DFT results

Crystal & Symmetry & Case & Method & Remark & Substitution energy [eV] \\
\hline
CaRhP & P213 & C substituting for P, 1 in 8 & r2SCAN & - & 2.6 \\
rhombohedral Zr2Ge3SiN8 & R3m & Sn_{Si}, 1/4 substitution & r2SCAN & - & 2.4 \\
rhombohedral Sr2Pt3Sn & R-3m & Na_{Sr}, 1/8 substitution & PET-OMat-S (machine-learned potential) & - & 0.9 \\
tetragonal VPd9Al2 & P4/mmm & In_{Pd} (site 1 of 4), 1/36 substitution & PBEsol & - & -0.3 \\
tetragonal Zr2Si & I4/mcm & Ti_{Zr}, 1/16 substitution & HSE06 & - & 0.5 \\
Ti5Se4 & I4/m & Li substituting for Ti (12-fold site), 1 in 15 & r2SCAN+rVV10 & - & 0.6 \\
L12 VCo3 & - & Al_{Co}, 1/24 substitution & HSE06 & - & -1.3 \\
Zr2S & P63/mmc & Mo substituting for Zr, 1 in 16 & AM05 & doubtful: it includes the strain energy of another functional's geometry & 2.0 \\
trigonal ScPdGe & P31m & As_{Ge} (next to 6 Pd and 3 Sc), 1/9 substitution & OFR2 & doubtful: it includes the strain energy of another functional's geometry & -0.3 \\
gamma-TiAl & P4/mmm & Sb substituting for Ti, 1 in 16 & HSE06 & doubtful: it includes the strain energy of another functional's geometry & 0.9 \\
Ti2TlC MAX phase & - & B_{C}, 1/8 substitution & HSE06 & doubtful: it includes the strain energy of another functional's geometry & 1.2 \\
hexagonal WSi2 & P6222 & Tl_{Si}, 1/18 substitution & PBEsol & - & 3.5 \\